Computed values

formula & case & method & remark & Mo 3d5/2 core-level binding energy (CLBE, Fermi-level reference, aligned to one measured peak) [eV] & XPS chemical shift of Mo 3d5/2 from the substrate component [eV] \\
\hline
pristine molybdenum (110) substrate & surface Mo atom (bonded to H and 10 Mo, and to Al of the adsorbate; level with the adsorbate-free surface's top heavy atom; one of 3 alike) beside intact adsorbed AlH3(NMe3), coverage = 0.89/nm2 & PBEsol ΔSCF on r2SCAN+rVV10 geometries & its lab check passed, but had no case like this; at best metastable, as a reacted form is lower & 227.61 & -0.28 \\